When the (11-26) surface of InSeBr in R3m is calculated with r2SCAN+rVV10, the surface energy σ is 0.36 J/m^2.
We ran r2SCAN on a hexagonal In4Pt9Sc(10-11) slab in P6_3/mmc and found that its surface energy σ is 1.51 J/m^2.
We ran r2SCAN on an orthorhombic CaNa2GeO4(010) slab in Pmn2_1 and found that its surface energy σ is 0.47 J/m^2.
We ran r2SCAN on a trigonal RuTiBiO6(0001) slab in P312 (remark: may be polar) and found that its surface energy σ is 1.20 J/m^2.
When a triclinic ordered W0.5Mo0.5O3(001) slab in P-1 is calculated with r2SCAN, the surface energy σ is 0.36 J/m^2.
When the (010) surface of KTl3V2Sb2O12 in Pm is calculated with r2SCAN+rVV10 (remark: may be polar), the surface energy σ is 0.99 J/m^2.
When a monoclinic Hg2Mg2Ag3Tl5Na2S14(100) slab in P2_1 is calculated with r2SCAN, the surface energy σ is 0.32 J/m^2.
We ran r2SCAN on an AuBe5-type Cu5Zr(331) slab and found that its surface energy σ is 1.93 J/m^2.
When an alpha-quartz silica(01-11) slab in P3_221 is calculated with PBEsol, the surface energy σ is 1.09 J/m^2. When SiO2 (quartz, P3121) is measured, the mean surface energy is 0.78 J/m² (powder).
When the (100) surface of Bi2Sb2SiO8 in Pcca is calculated with r2SCAN, the surface energy σ is 0.46 J/m^2.
We ran PBEsol on a monoclinic PdBa2Ge(101) slab in P2_1/m and found that its surface energy σ is 0.54 J/m^2.
When a tetragonal iron palladium(103) slab in P4/nmm is calculated with r2SCAN, the surface energy σ is 1.80 J/m^2.